Computed values

formula & symmetry & system & method & remark & E_f [eV] \\
\hline
PbGe & F-43m, cubic & neutral vacant germanium site (VGe), in the lead-rich limit, using a cell of 32 atoms & MACE-MPA-0 (machine-learned potential) & - & 0.41 \\
AuBe5-type ZrCu5 & - & neutral vacant zirconium site (VZr), in the zirconium-rich limit, using a cell of 24 atoms & PET-OMAD-S (machine-learned potential) & - & 3.47 \\
MgZn2S3 & Cm, monoclinic & neutral vacant sulfur site (VS) (site 1 of 6), supercell size: 36 atoms, reference: pure elements & PET-OMat-S (machine-learned potential) & - & 3.71 \\
Mg2ZnO3 & P-3m1, trigonal & neutral vacant oxygen site (VO) (next to 6 Mg), in-plane biaxial strain of +1.2%, (0001) orientation (pseudocubic {111}), 24-atom simulation cell, elemental phases as reference & DFT-PBE & - & 6.58 \\
SnGe3S2Se2 & Pm, monoclinic & neutral tin antisite on the germanium site (SnGe) (site 4 of 4), supercell size: 32 atoms, reference: pure elements & r²SCAN+rVV10 & - & -0.44 \\
WSSe & P-3m1, trigonal & neutral copper interstitial (Cu(i)), +1.5% biaxial strain in the (0001) plane of the ordered structure, 24-atom supercell, referenced to the pure elements & MACE-MPA-0 (machine-learned potential) & doubtful: it includes the strain energy of another functional's geometry & 1.26 \\
YSc3B8 & P6/mmm, hexagonal & neutral vacant scandium site (VSc), supercell size: 24 atoms, reference: pure elements & rSCAN & doubtful: it includes the strain energy of another functional's geometry & 5.29 \\
TaNbP4 & Cm, monoclinic & neutral vacant niobium site (VNb), supercell size: 36 atoms, reference: pure elements & PET-OMAD-S (machine-learned potential) & - & 5.23 \\